crystal & functional & remark & result \\
\hline
Cl interstitial in 1:1:4 (In:Ga:Zn) amorphous In-Ga-Zn oxide & hybrid DFT (HSE06) & a learned potential made the glass; not checked against measurements; a lower hop is often missed; one hop doesn't show how mobile it is & standard deviation across sites of the lowest single-hop activation energy of Cl, charge -1 0.68 eV \\
O interstitial in 1:3:6 (In:Ga:Zn) amorphous In-Ga-Zn oxide & hybrid DFT (HSE06) & a learned potential made the glass; not checked against measurements; it may sooner change its charge at most sites; a lower hop is often missed & standard deviation over sites of the lowest single-hop barrier (charge 0, the O-O bond passes to another pair of O) 0.32 eV \\
single hydrogen atom at an oxygen vacancy site in amorphous In-Al-Zn oxide, cation ratio In:Al:Zn = 3:1:2 & HSE06 (relaxed in HSE06) & a learned potential made the glass; not checked against measurements; in r2SCAN it would probably ionise first at some sites & standard deviation of the minimum single-jump activation energy across sites (H hopping among metals, charge +1) 0.58 eV; site-to-site spread (SD) of the lowest single-jump barrier, metal-site H to OH, q = +1 0.40 eV \\
Cl_O in amorphous In-Ga oxide (In:Ga = 1:1) & DFT (r2SCAN) & a learned potential made the glass; not checked against measurements; a lower hop is often missed; one hop doesn't show how mobile it is & standard deviation across sites of the lowest single-hop activation energy of Cl, charge +1 0.54 eV \\
interstitial Cl in amorphous In-Zn-O with an In/Zn atomic ratio of 1/2 & DFT (r2SCAN) & a learned potential made the glass; not checked against measurements; a lower hop is often missed; one hop doesn't show how mobile it is; the sites that gave a value needn't be typical & standard deviation across sites of the lowest single-hop activation energy of Cl, charge -1 0.24 eV \\
V_O with two trapped H atoms in a-InGaZnO4 quenched at 3 K/ps & DFT (r2SCAN) & a learned potential made the glass; not checked against measurements; in r2SCAN it would probably ionise first at some sites & standard deviation across sites of the lowest single-step barrier for H2 formation from two metal-bound H atoms in charge state 0 0.25 eV \\